Simulation summary

[ωB97X-D3(BJ)] transition state for gas-phase abstraction from ZrF4 by atomic hydrogen to give ZrF3 and HF, along the doublet reaction coordinate: absolute frequency of the imaginary mode = 728 cm^-1, additional inter-reactant Zr–H bond distance = 2.09 Å, Zr-H Mayer bond order (extra bond between the reactants) = 0.53, Hirshfeld fragment charge (first reactant) = -0.09 e, net unpaired spin population on the atoms from the first reactant = 0.74
[ωB97X-D3(BJ)] transition state of the gas-phase ligand exchange MoH2Cp2 + Al(CH3)3 → MoH(CH3)Cp2 + AlH(CH3)2, reaction path with 2S+1 = 1: absolute frequency of the imaginary mode = 498 cm^-1, additional inter-reactant Mo–Al bond distance = 3.25 Å, Mo-Al Mayer bond order (extra bond between the reactants) = 0.17, Hirshfeld fragment charge (first reactant) = 0.42 e
[ωB97X-D3(BJ)] transition state of the gas-phase silylation Ir(MeCp)(cod) + SiH4 → Ir(SiH3)(cod) + MeCpH, singlet path, step 1 of 2; MeCpH: 1-methylcyclopentadiene, cod: 1,5-cyclooctadiene: absolute frequency of the imaginary mode = 171 cm^-1, Hirshfeld fragment charge (first reactant) = 0.03 e
[ωB97X-V] saddle point of the gas-phase WCl6 + CH3CH(CH3)OH → W(CH3CH(CH3)O)Cl5 + HCl protolysis step, reaction path with 2S+1 = 1: absolute frequency of the imaginary mode = 745 cm^-1, Hirshfeld fragment charge (first reactant) = -0.11 e
[ωB97X-D3(BJ)] the transition state of the gas-phase abstraction Mo(PhEt)2 + OH → Mo(cyclo[C(CHCH3)CHCHCHCHCH])(PhEt) + H2O, doublet path; PhEt: ethylbenzene: absolute frequency of the imaginary mode = 861 cm^-1, Hirshfeld fragment charge (first reactant) = 0.38 e, net unpaired spin population on the atoms from the first reactant = 1.00
[ωB97X-D3(BJ)] transition structure for formation of ZnH(CH3) and CH3SiH2SiH3 via gas-phase ligand exchange of Zn(CH3)2 with Si2H6, reaction path with 2S+1 = 1: absolute frequency of the imaginary mode = 386 cm^-1, additional inter-reactant Zn–Si bond distance = 2.50 Å, Zn-Si Mayer bond order (extra bond between the reactants) = 0.34, Hirshfeld fragment charge (first reactant) = 0.11 e
[ωB97X-D3(BJ)] transition structure for formation of IrF5I and SiH2FI via gas-phase ligand exchange of IrF6 with SiH2I2, quartet path, step 2 of 2: absolute frequency of the imaginary mode = 100 cm^-1, Hirshfeld fragment charge (first reactant) = -0.24 e, net unpaired spin population on the atoms from the first reactant = 2.07
[ωB97X-D3(BJ)] the transition state of the gas-phase reaction MoCl5 + Si(OCH3)(OSiH3)3 → Mo(CH3O)Cl4 + SiCl(OSiH3)3, doublet path; second reactant: a molecular model of a methoxy group; surface modeled: silica: absolute frequency of the imaginary mode = 51 cm^-1, Hirshfeld fragment charge (first reactant) = 0.06 e, net unpaired spin population on the atoms from the first reactant = 0.99
[ωB97X-D3(BJ)] transition structure for formation of Ga(CH3)2Cl and Ti(CH3)Cl3 via gas-phase ligand exchange of Ga(CH3)3 with TiCl4, 2-step reaction in the singlet state, step 1: absolute frequency of the imaginary mode = 25 cm^-1, additional inter-reactant Ga–Ti bond distance = 2.68 Å, Ga-Ti Mayer bond order (extra bond between the reactants) = 0.23, additional inter-reactant C–Ti bond distance = 2.66 Å, C-Ti Mayer bond order (extra bond between the reactants) = 0.33, Hirshfeld fragment charge (first reactant) = 0.12 e
[ωB97X-D3(BJ)] IrF6 + CH3OH → Ir(CH3O)F5 + HF TS (protolysis, gas phase), quartet path: absolute frequency of the imaginary mode = 158 cm^-1, Hirshfeld fragment charge (first reactant) = -0.37 e, net unpaired spin population on the atoms from the first reactant = 1.98
[ωB97X-D3(BJ)] transition state of the gas-phase oxygen transfer RhCl(PF3) + N2O → RhOCl(PF3) + N2, along the triplet reaction coordinate: absolute frequency of the imaginary mode = 586 cm^-1, length of the shorter additional bond between the reactants (Rh-N) = 2.32 Å, bond order (Mayer) of the shorter extra rhodium–nitrogen bond joining the two reactants = 0.25, d(Rh–N) of the longer extra bond linking the two reactants = 3.30 Å, Rh–N Mayer bond order (longer extra bond linking the reactants) = 0.12, Hirshfeld fragment charge (first reactant) = 0.04 e
[ωB97X-D3(BJ)] the transition state of the gas-phase reaction CoCp(CO) + cyclo[NHSiH2NHSiH2] → CoH(cyclo[NSiH2NHSiH2])Cp(CO), singlet path; second reactant: a molecular model of a silazane ring of two Si; surface modeled: silicon nitride: absolute frequency of the imaginary mode = 1022 cm^-1, Hirshfeld fragment charge (first reactant) = 0.19 e
[ωB97X-D3(BJ)] transition state for the insertion reaction HfCl4 + SiF2 → Hf(SiClF2)Cl3 in the gas phase, 2-step reaction in the singlet state, step 1: absolute frequency of the imaginary mode = 43 cm^-1, additional inter-reactant Hf–F bond distance = 2.22 Å, Hf-F Mayer bond order (extra bond between the reactants) = 0.32, Hirshfeld fragment charge (first reactant) = 0.00 e
[ωB97X-D3(BJ)] the transition state of the gas-phase reaction Hf(CH3O)3Cp + SiH(OSiH3)3 → Hf(Si(OSiH3)3)(CH3O)2Cp + CH3OH, singlet path; second reactant: a molecular model of a hydride; surface modeled: silica: absolute frequency of the imaginary mode = 1110 cm^-1, additional inter-reactant Hf–H bond distance = 2.13 Å, Hf-H Mayer bond order (extra bond between the reactants) = 0.17, Hirshfeld fragment charge (first reactant) = 0.17 e
[ωB97X-D3(BJ)] transition structure for formation of BCl2CH2CH3 and Zn(C2H5)Cl via gas-phase ligand exchange of BCl3 with Zn(C2H5)2, reaction path with 2S+1 = 1: absolute frequency of the imaginary mode = 281 cm^-1, additional inter-reactant Cl–Zn bond distance = 2.81 Å, Cl-Zn Mayer bond order (extra bond between the reactants) = 0.13, Hirshfeld fragment charge (first reactant) = -0.03 e
[ωB97X-D3(BJ)] transition state of the gas-phase protolysis Si(CH3)3(N(CH3)2) + HCl → SiCl(CH3)2(N(CH3)2) + CH4, reaction path with 2S+1 = 1: absolute frequency of the imaginary mode = 357 cm^-1, additional inter-reactant Si–H bond distance = 1.91 Å, Si-H Mayer bond order (extra bond between the reactants) = 0.14, Hirshfeld fragment charge (first reactant) = 0.38 e
[ωB97X-D3(BJ)] the transition state of the gas-phase reaction C6H5NH2 + Si(O)(OSiH3)2 → Si(OH)(OSiH3)2(NHC6H5), singlet path; second reactant: a molecular model of a silanone, which is an Si=O; surface modeled: silica: absolute frequency of the imaginary mode = 1441 cm^-1, Hirshfeld fragment charge (first reactant) = 0.26 e
[ωB97X-D3(BJ)] transition state of the gas-phase silylation WH2Cp2 + SiH2Cl2 → WH(SiHCl2)Cp2 + H2, reaction path with 2S+1 = 1: absolute frequency of the imaginary mode = 1214 cm^-1, additional inter-reactant H–Si bond distance = 1.74 Å, H-Si Mayer bond order (extra bond between the reactants) = 0.26, Hirshfeld fragment charge (first reactant) = 0.49 e
[ωB97X-D3(BJ)] transition state of the gas-phase ligand exchange Si(CH3)3(N(CH3)2) + Zn(C2H5)2 → Si(CH2CH3)(CH3)3 + Zn(N(CH3)2)(C2H5), reaction path with 2S+1 = 1: absolute frequency of the imaginary mode = 162 cm^-1, Hirshfeld fragment charge (first reactant) = -0.11 e
[ωB97X-D3(BJ)] transition state of the gas-phase oxidative addition Rh(EtCp) + H2 → RhH2(EtCp), reaction path with spin multiplicity 3, step 2 of 2: absolute frequency of the imaginary mode = 1112 cm^-1, Hirshfeld fragment charge (first reactant) = 0.23 e, net unpaired spin population on the atoms from the first reactant = 1.94
[ωB97X-D3(BJ)] transition state of the gas-phase reaction Al(CH3CH(CH3)O)(CH3)2 + Si(NH2)4 → Al(CH3)2(NH2) + Si(NH2)3(OCH(CH3)2), singlet path, step 1 of 2; second reactant: a molecular model of an amino group; surface modeled: silicon nitride: absolute frequency of the imaginary mode = 132 cm^-1, Hirshfeld fragment charge (first reactant) = -0.02 e
[ωB97X-D3(BJ)] transition state of the gas-phase oxidative addition Mo(CH2CHCH2)Cp(CO) + CH3OH → MoH(CH2CHCH2)(CH3O)Cp(CO), reaction path with 2S+1 = 1: absolute frequency of the imaginary mode = 1046 cm^-1, additional inter-reactant C–H bond distance = 1.82 Å, C-H Mayer bond order (extra bond between the reactants) = 0.13, Hirshfeld fragment charge (first reactant) = 0.21 e
[ωB97X-D3(BJ)] the transition state of the gas-phase reaction Hf(CH3)2Cp2 + Si(OH)(CH3)(OSiH3)2 → Hf(OSi(CH3)(OSiH3)2)(CH3)2Cp + CpH, singlet path; second reactant: a molecular model of a silanol beside a methyl; surface modeled: a low-k organosilicate: absolute frequency of the imaginary mode = 1274 cm^-1, Hirshfeld fragment charge (first reactant) = 0.04 e
[ωB97X-D3(BJ)] transition state of the gas-phase protolysis Pt(CH3)3Cp + HCl → Pt(CH3)2CpCl + CH4, 2-step reaction in the singlet state, step 1: absolute frequency of the imaginary mode = 379 cm^-1, additional inter-reactant Pt–H bond distance = 1.90 Å, Pt-H Mayer bond order (extra bond between the reactants) = 0.16, Hirshfeld fragment charge (first reactant) = 0.50 e